Simulation summary

Crystal & Case & Functional & Remark & Result \\
\hline
gaseous AlEt & name: ethylaluminium & binary-encounter-Bethe (BEB) theory on Hartree-Fock orbitals with an ωB97M-V threshold & not checked against measurements & total electron impact ionisation cross-section at 50 eV 9.69 Å²; total electron impact ionisation cross-section at 70 eV 9.69 Å²; total electron impact ionisation cross-section at 100 eV 9.00 Å²; total electron impact ionisation cross-section at 200 eV 6.71 Å²; total electron impact ionisation cross-section at 500 eV 3.76 Å²; total electron impact ionisation cross-section at 1000 eV 2.23 Å² \\
AlN & carbon-on-aluminum substitution, defect charge -1, C relaxes away from the ideal site & r²SCAN & - & C off-site displacement Δr 0.98 Å \\
amorphous In-Ga-Zn oxide (In:Ga:Zn = 1:1:2) & O atom (bonded to 1 Ga and 3 Zn at 1.89 to 2.19 Å), defect-free, quenched sample 2 & HSE06 on r²SCAN geometries & such values missed their lab check; a learned potential made the glass & C_Q (e²qQ/h) of ¹⁷O 2.59 MHz \\
diffusion of the Sc self-interstitial along the Σ11 (113)[1-10] symmetric tilt grain boundary in L12 Al3Sc & - & r²SCAN & not checked against measurements; a path might leave an antisite behind & migration barrier along [1-10] 1.60 eV \\
neutral B atom interacting with a neutral I atom in vacuum & lowest-energy electronic solution found, vs. two non-interacting atoms & scalar-relativistic ωB97M-V & not checked against measurements & pair interaction energy at an interatomic distance of 1.8 Å -2.548 eV; pair interaction energy at an interatomic distance of 2 Å -3.535 eV \\
bare CoSi2(111), ending in a Si-Co-Si trilayer & O atom (bonded to O, and to Si of the surface; one of 2 alike) of intact adsorbed O2, coverage 0.91 per nm² & r²SCAN ΔSCF on r²SCAN+rVV10 geometries & its lab check passed, but had no case like this; at best metastable, as a reacted form is lower; a bond of the surface opens & O 1s XPS peak position on a Fermi-referenced binding-energy scale calibrated with one measured line 530.78 eV \\
NaCl-type GaN with Sc substituting 16.7% of the cations & stress-free, Ga40Sc8N48 SQS supercell, one configuration & HSE06 on r²SCAN+rVV10 geometries & the same calculation in r2SCAN+rVV10 missed its lab check & E − Ewz 648.9 meV per formula unit \\
clean Si(001)-2×1, with one C atom in the nearest like top site that isn't bonded to the site & reaction SiH2Cl2(g) → SiHCl2* + H* (dissociative adsorption) at the two atoms of one dimer (bare Si and bare Si), 2.36 nm² cell & rev-vdW-DF2//r²SCAN+rVV10 & r2SCAN+rVV10 missed its lab check on barriers & Ea from the adsorbed state 0.29 eV; energy of the transition state above the separated reactants -0.18 eV; backward reaction barrier 2.10 eV; overall activation energy, largest rise from any state to a later one 0.29 eV \\